{"formula": "Ag2S (silver(I) sulfide)", "sg": "Cmcm", "xc": "the study of doping limits (r2SCAN+rVV10, against HSE06's band edges)", "p-type doping limit above the valence-band top [eV]": 0.20, "n-type doping limit below the conduction-band bottom [eV]": 0.41}
{"formula": "Hf29RuN40", "sg": "C2/m", "xc": "DFT-r2SCAN", "remark": "the magnetic order is undecided", "net magnetic moment [μB/atom]": 0.03}
{"formula": "BaLa3W8Si8C4", "sg": "P4/mmm", "xc": "DFT-r2SCAN", "bulk modulus [GPa]": 173}
{"formula": "Cu(NH3)2Br", "sg": "C2/c", "xc": "r2SCAN+rVV10", "net magnetic moment [μB/atom]": 0.00}